Computed values

DD-RSH-CAM predicts that Gd_Zn in zincblende zinc sulfide has a r_min(Gd–S), charge state q = +1 of 2.57 Å, an off-centre displacement of the Gd atom at charge +1 of 0.14 Å, a r_min(Gd–S), charge state q = 0 of 2.57 Å, an off-centre displacement of the Gd atom at charge 0 of 0.44 Å, a r_min(Gd–S), charge state q = -1 of 2.58 Å and an off-centre displacement of the Gd atom at charge -1 of 0.22 Å. HSE06 on r2SCAN geometries gives an In atom (bonded to 6 O; 3.07 Å from the defect) at interstitial H (charge +1; as a hydroxyl; nearest metals Zn at 2.5 Å, In at 2.6 Å, In at 2.7 Å, In at 2.9 Å and In at 3.1 Å) in amorphous In-Zn oxide (In:Zn = 5:1) (remark: such values missed their lab check, which had only other elements; a learned potential made the glass) a ¹¹⁵In C_Q of 159 MHz. r2SCAN gives an O atom (bonded to 1 Ga and 3 Zn; 3.15 Å from the defect) at interstitial H (charge +1; as a hydroxyl; nearest metals Zn at 2.3 Å, Zn at 2.3 Å, Ga at 2.4 Å, Zn at 2.5 Å and Ga at 3.0 Å) in Ga-Zn-O in the amorphous phase (Ga:Zn at. ratio 1:1) (remark: not checked against measurements; a learned potential made the glass; without the cell's charged background, about 0.2 eV higher per unit of positive charge; with the core hole its sign may differ) an initial-state ΔBE(O 1s) vs. the O mean in the defect-free film of 0.58 eV and an initial-state O 1s core-level binding energy shift relative to the same atom in the defect-free structure of 0.27 eV. PBE0-D3(BJ)//ωB97X-D3(BJ) predicts that BBr2Cl + HCl → BBrCl2 + HBr (gas-phase protonolysis) has a 298 K reaction enthalpy of -10.5 kJ/mol.